Calculations on V_O with 2 N substituting for 2 adjacent O, near the amorphous HfO2/amorphous In2O3 interface (within non-crystalline HfO2, 2.0 Å from interface no. 1) with HSE06 (remark: one site in one model; this method missed its lab check) yield an A_iso(14N) of the atom with the highest spin population, q = +3 of 29.4 MHz.
With HSE06, we obtain for an N vacancy near the interface of Si3N4 on polar GaN surfaces (depth 6.0 Å in GaN, interface 2 = N-polar (000-1) GaN meeting Si3N4, 4 Ga nearest neighbours) (remark: one site in one model) a total spin moment in charge state -1 of 0.00 μ_B and a R_min(Ga-Ga) across the vacancy (charge -1) of 2.61 Å.
With TASK, we obtain for substitutional W at the In site with added H near the interface between amorphous Al2O3 and bixbyite In2O3(001) (6.6 Å deep in bixbyite-phase In2O3, relative to interface 1) (remark: one site in one model; shallow levels aren't counted; the passivant doesn't stay bonded at the defect) a ground-state defect charge q for εF at the valence-band maximum of In2O3 (bixbyite) of 4 e and an energetically favored defect charge for a Fermi energy at the bottom of the bixbyite In2O3 conduction band of 1 e.
Calculations on the gas-phase DEA reaction GeH2Br + e⁻ → GeH2⁻ + Br with CCSD(T)//ωB97X-D3(BJ) (remark: not checked against measurements) yield a thermodynamic threshold energy at 0 K of 1.32 eV.
Calculations on the reaction Al(NMe2)* + F* + Ga(NMe2)3(g) → Al(NMe2)2* + GaF(NMe2)2(g) at a top Al atom (originally bonded to 5 F) on fivefold-coordinated site on the α-AlF3 (01-12) surface (1.92 nm² supercell) with rev-vdW-DF2//r2SCAN+rVV10 (remark: not checked against measurements; a state may be metastable) yield a reaction energy of the ligand's uptake of 0.84 eV.
Calculations on the gas-phase dissociation WCl(NH2)⁺ → W(NH2) + Cl⁺ with ωB97M-V//ωB97X-D3(BJ) (remark: not checked against measurements; a ground state's spin is unsure) yield a fragmentation energy at 0 K of 10.21 eV.
With r2SCAN, we obtain for interstitial H in non-crystalline In-Ga oxide of metal ratio In:Ga = 1:1 (charge: 0, H–In bond: 1.95 Å, nearest O to H: 2.05 Å) (remark: a learned potential made the glass) a Bader charge on H of -0.10 e.
With ωB97M-V//ωB97X-D3(BJ), we obtain for the gas-phase dissociation CHF2CF2CH2F⁺ → CHF2CF2CH2⁺ (rearranged) + F (parent molecule: 1,1,2,2,3-pentafluoropropane) (remark: not checked against measurements) a fragmentation energy at 0 K of 1.33 eV.
Calculations on the O vacancy in GaInO4Zn (space group R3m, No. 160) (ordered structural model, O site with 1 Ga and 3 In nearest neighbors, q = +2) with HSE06 (remark: its small supercell probably lowers the symmetry; a lower structure may have been missed; this charge state may not be the stable one) yield a shortest vacancy–Ga distance of 2.33 Å, an indium–vacancy separation for the 2 closest indium atoms of 2.33 Å, a distance from the vacancy to the 3rd nearest In atom of 2.39 Å, an oxygen–vacancy separation for the 2 closest oxygen atoms of 2.55 Å and a distance from the vacancy to the 3rd nearest O atom of 2.59 Å.
With a collision-limit estimate on ωB97M-V//PBE0-D3(BJ), we obtain for the gas-phase reaction Sn(tfac)2 → Sn(tfac) + tfac (tfac: trifluoroacetylacetonato) (remark: not checked against measurements) a log10(k∞,max/s⁻¹) at 200 °C of -19.4, a log10(k∞,max/s⁻¹) at 300 °C of -12.3 and a log10(k∞,max/s⁻¹) at 400 °C of -7.2.
Calculations on an m-ZrO2 (010) slab in vacuum (P21/c, 6 cation layers) (under -3% biaxial strain, clean surfaces) with r2SCAN+rVV10 (remark: not checked against measurements) yield an interlayer separation Δz between cation planes 1 and 2 (plane 1 at the surface, two-face average) of 2.482 Å, an interlayer separation Δz between cation planes 2 and 3 (plane 1 at the surface, two-face average) of 2.725 Å and an interlayer separation Δz between cation planes 3 and 4 (plane 1 at the surface, two-face average) of 2.657 Å.
With ωB97M-V//ωB97X-D3(BJ), we obtain for the gas-phase dissociation SiPh(OMe)2 → Si(OMe)2 + Ph (remark: not checked against measurements) a ΔE_diss(0 K) of 1.99 eV.
Calculations on the elementary step MoO2Cl2* → MoO2Cl* + Cl* on Cl-covered Mo(110) with 8.0 preadsorbed Cl atoms per nm² (supercell area of 1.12 nm²) with harmonic transition-state theory on RPBE//rev-vdW-DF2 (remark: the layer rearranges into a higher form than its reference, and a lower one may exist; may be too fast, as any rise to the separated fragments isn't counted; the reactant is unbound in this method, so this means little) yield a log10(k1/s⁻¹), forward step, T = 200 °C of 8.2, a log10(k1/s⁻¹), forward step, T = 300 °C of 9.0 and a log10(k1/s⁻¹), forward step, T = 400 °C of 9.6.
Calculations on (1,3-cyclohexadiene)(p-cymene)ruthenium adsorbed on a full inhibitor layer of acetic acid (bound by AcOH → C2H3O2* + ½ H2; 7.6 per nm²) on clean ruthenium (0001) surface (surface cell area 1.57 nm²) with optB88-vdW//r2SCAN+rVV10 (remark: not checked against measurements) yield a molecular adsorption energy, E(surface + molecule) − E(surface) − E(molecule) of -0.74 eV.
Calculations on the gas-phase reaction SiH4 → SiH3 + H with r2SCAN+rVV10//PBE0-D3(BJ) (remark: not checked against measurements) yield an enthalpy of reaction at 298 K of 365.7 kJ mol⁻¹.
Calculations on a H interstitial (H_i) in c-BN (charge state +1) with PBEsol (partly with r2SCAN force constants) + T-matrix (remark: not checked against measurements; the defect's scattering is probably a little low; a weak resonance can come from the cell's size; from a small supercell, whose images affect the defect strongly; rough, as an atom is too loosely held to be harmonic) yield a phonon-scattering resonance frequency f_res of 6.7 THz.
Calculations on the dissociation C9H7NO ⇌ C9H6NO⁻ + H⁺ in water (ligand, in any protonation state: 8-hydroxyquinolinate) with ωB97M-V/SMD//B3LYP-D4 with no outer waters and a literature proton hydration energy (remark: this method missed its lab check; the method's mean absolute error on like measurements is 3.0 log units) yield a pK_a at 25 °C of 14.2 and a standard-state reaction Gibbs free energy (25 °C) of 81.0 kJ mol⁻¹.
Calculations on an extra Y atom in amorphous SiO2 (charge +3, mean over cells' lowest sites) with r2SCAN (remark: this method missed its lab check; a learned potential made the glass) yield a separation of the yttrium atom from its closest neighbor of 2.23 Å.
With r2SCAN+rVV10, we obtain for HCOOH adsorbate on dimerized Si0.5Ge0.5(100), 2×1 reconstruction, every dimer atom carrying exactly one H (adsorbed without dissociation, 0.82/nm²) (remark: one random arrangement of the alloy; at best metastable, as a reacted form is lower in r2SCAN+rVV10) a shortest nonbonded H···H distance between adsorbate and surface of 1.76 Å, a maximum adsorption-induced C–O bond length change of -0.013 Å, a maximum adsorption-induced O–H bond length change of 0.008 Å and a maximum adsorption-induced C–H bond length change of 0.000 Å.
Calculations on a Rh interstitial (Rh_i) in 4H-CSi (space group P6_3mc, No. 186) (net spin moment: 1 μB for charge 0, 0 μB for charge -1) with r2SCAN yield a configuration-coordinate difference ΔQ between the q = 0 and q = -1 equilibrium geometries of 3.85 amu^½ Å and a max. atomic displacement, 0/-1 of 0.38 Å.
Calculations on the reaction H2S(g) → SH* + H* (dissociative adsorption) at two atoms of one trimer (bare As and bare As) on clean (2×2)-reconstructed InAs(111)B surface (1.92 nm² supercell) with RPBE//r2SCAN+rVV10 (remark: not checked against measurements) yield an adsorption energy before reaction, E(adsorbed) − E(separated) of 0.16 eV.
Calculations on a shorted capacitor of tetragonal (P4mm) PbTiO3 (001) between Pt(001) electrodes (17 cation planes thick, ending in TiO2, fcc Pt strained to fit the film, abrupt single-domain model, with Nb in place of all the outermost cations at its top interface, polarized toward the top interface) with r2SCAN+rVV10 (remark: not checked against measurements) yield an out-of-plane electric field E_film (negative if opposed to the polarization P) of -0.4 MV/cm.
With rev-vdW-DF2 on r2SCAN+rVV10 geometries, we obtain for one Ar atom in F-doped silicon oxide (SiOF) with 7 at.% F (amorphous Si36F8O68 model) (lowest-energy solute site in one amorphous cell, centred 3.35 Å from the nearest atom of the solute-free host, minimum solute–host separation r(Ar–O) = 3.36 Å) (remark: not checked against measurements; the glass is a bond-switching model) an incorporation energy relative to the isolated gas species (negative if bound) of -0.24 eV.
Calculations on MoCl5 adsorbed on Mo native oxide, modeled as a-MoO3 with 4.1 OH/nm² (surface cell area 1.46 nm²) with rev-vdW-DF2//r2SCAN+rVV10 (remark: not checked against measurements; one patch of a glass that a learned potential made) yield a molecular adsorption energy, E(surface + molecule) − E(surface) − E(molecule) of -1.00 eV.